compound; symmetry; functional; result
tetragonal Ta2WV; P4/mmm; PET-OMAD-S (machine-learned potential); "elastic constant C44 33.79 GPa; Poisson's ratio (Hill average) 0.409; longitudinal speed of sound in a polycrystal 3.982 km/s; transverse speed of sound in a polycrystal 1.560 km/s; elastic Debye temperature 209.0 K"
tetragonal Ag2CdGeTe4; I-42m; DFT (PBEsol); "elastic constant C44 20.15 GPa; highest zone-centre vibration of the computed cell 216.7 cm⁻¹; Poisson's ratio (Hill average) 0.363; longitudinal speed of sound in a polycrystal 3.292 km/s; transverse speed of sound in a polycrystal 1.526 km/s; elastic Debye temperature 162.5 K"